Computed values

TiO2 [P3221] was studied in mBJ, where its computed band-gap energy equals 4.3 eV. In the lab, TiO2 (TiO2(B)) shows a band gap of 3.0 eV (n-type). Ta2IrCo5 [Amm2] was studied in DFT-PBEsol, where its Θ_D (elastic) equals 448.0 K. Al₃P₂As [No. 119] was studied in DFT-r2SCAN, where its hole effective mass (harmonic mean over directions) equals 0.331 m₀. ordered W₀.₇₅Mo₀.₂₅Se₂ [No. 25] was studied in DFT (LDA), where its computed band-gap energy equals 0.9 eV. HfSiC₂ [No. 186] (under biaxial strain of +1.6% in the (0001) plane) was studied in optB88-vdW, where its hole effective mass (harmonic mean over directions) equals 0.593 m₀. Within DFT-r2SCAN, SnZn2O3 [P3m1] is found to have an atomic volume of 14 Å³/atom. Within PBE+D3, In₂NAs [No. 156] (under biaxial strain of -1% in the (0001) plane) is found to have a DOS within ~0.2 eV of E_F of 0.209 states/eV per atom, an energy relative to the unstrained structure of 1.840 meV per atom and an average in-plane normal stress (+ tensile, − compressive) of -1.271 GPa. Pt₃NiGeSi₃ [No. 6] (external pressure of 12 GPa) was studied in DFT-PBE, where its unit-cell edge length a equals 5.478 angstrom, its unit cell dimension b equals 3.498 angstrom, its cell parameter along the c axis equals 5.878 angstrom, its theoretical density equals 11.81 g/cm3, its avg. NN distance r_NN equals 2.364 angstrom and its shortest Ge–neighbor distance in the first coordination shell equals 2.398 angstrom. MnP-type WP [Pnma] was studied in DFT-PBE, where its maximum first-shell bond length around phosphorus equals 2.803 angstrom. Within DFT-PBEsol, CuAu-type NaBi (external pressure of 1 GPa) is found to have a volume strain ε_V of -2.932 %. Within DFT-PBEsol, ZrCoBi [F-43m] (-1.5% uniaxial strain along [001], other dimensions held) is found to have an avg. NN distance r_NN of 2.645 angstrom, a shortest Co–neighbor distance in the first coordination shell of 2.645 angstrom and a maximum first-shell bond length around cobalt of 2.645 angstrom. Within optB88-vdW, YIn₂N₃ [No. 164] is found to have a computed band-gap energy of 1.0 eV.